First-principles data

Within r2SCAN ΔSCF on HSE06 geometries, a Si atom (bonded to 1 F at 1.60 Å and 3 Si at 2.34 to 2.40 Å; bonded to the added F; 1.4 Å into the Si from the interface) at a Si dangling bond (backed by three Si) with added F (charge 0; 0.6 Å into the Si from the interface) in a stack of nitrided SiO2 film on the Si(001) substrate (remark: atoms' shifts narrowly missed their lab check; one small model of the interface; the frozen core made Si's shifts 12% too large in test molecules) is found to have a Si 2p binding energy shift with respect to the same atom without the defect of 0.98 eV.